{"compound": "ZrSi3C4", "space_group": "P-4m2", "method": "GFN1-xTB (tight binding)", "remark": "doubtful: the cell is unstable against strain in DFT", "c11 [GPa]": 346.9, "c12 [GPa]": 62.06, "c13 [GPa]": 124.2, "c33 [GPa]": 236.3, "c44 [GPa]": -4.93}
{"compound": "tetragonal gallium(III) arsenate", "space_group": "I4_1/amd", "method": "GGA-PBEsol", "remark": "doubtful: the cell is unstable against strain in DFT", "c11 [GPa]": 167.4, "c12 [GPa]": 198.0, "c13 [GPa]": 143.4, "c33 [GPa]": 347.1, "c44 [GPa]": 7.63}
{"compound": "cubic InSn3O", "space_group": "Pm-3m", "method": "SevenNet-l3i5 (machine-learned potential)", "c11 [GPa]": 43.42, "c12 [GPa]": 28.93, "c44 [GPa]": -2.85}
{"compound": "tetragonal CrNb3", "space_group": "P4/mmm", "method": "SevenNet-l3i5 (machine-learned potential)", "c11 [GPa]": 242.3, "c12 [GPa]": 152.7, "c13 [GPa]": 140.2, "c33 [GPa]": 176.8, "c44 [GPa]": -3.84}
{"compound": "rhombohedral Zn2NH", "space_group": "R-3m", "method": "PET-OMAD-S (machine-learned potential)", "c11 [GPa]": 207.8, "c12 [GPa]": 102.7, "c13 [GPa]": 28.83, "c33 [GPa]": 62.66, "c44 [GPa]": -22.89}
{"compound": "hexagonal NaIF2", "space_group": "P6_3/mmc", "method": "PET-MAD-S 1.6 (machine-learned potential)", "remark": "doubtful: the cell is unstable against strain in DFT", "c11 [GPa]": 35.79, "c12 [GPa]": 11.91, "c13 [GPa]": 18.43, "c33 [GPa]": 69.10, "c44 [GPa]": -13.35}
{"compound": "trigonal ScNaSSe", "space_group": "P3m1", "method": "r2SCAN meta-GGA", "remark": "doubtful: the cell is unstable against strain in DFT", "c11 [GPa]": 92.90, "c12 [GPa]": 29.63, "c13 [GPa]": 26.17, "c33 [GPa]": 95.79, "c44 [GPa]": -8.76}
{"compound": "cubic Ru4NiCo3", "space_group": "Im-3m", "method": "MACE-MPA-0 (machine-learned potential)", "remark": "doubtful: the cell is unstable against strain in DFT", "c11 [GPa]": 225.2, "c12 [GPa]": 261.8, "c44 [GPa]": 177.8}